Calculated properties

Q: What does transition-state theory on rev-vdW-DF2//r2SCAN+rVV10 (no better than guessing on published processes) give for the initial uptake of bis(ethylcyclopentadienyl)ruthenium after the inhibitor diethyl sulfide (100 Pa; a full layer wherever it stays) on clean Ru(0001) vs. SiOCH modelled as methylated a-SiO2 with 2.8 Si-CH3/nm² and 1.4 OH/nm² (precursor at 10 Pa) (remark: this method missed its lab check on sticking probabilities; first steps on ideal surfaces, not a film's selectivity; one patch of a glass that a learned potential made; the slab may have a lower form; this approach missed its lab check on selectivity; uptake on Ru(0001) is rough; uptake on SiOCH may be too high)?
A: The log10 of the uptake selectivity for Ru(0001) over SiOCH (ratio of rates) at 250 °C is 6.1 and the log10 of the uptake selectivity for Ru(0001) over SiOCH (ratio of rates) at 350 °C is 4.4.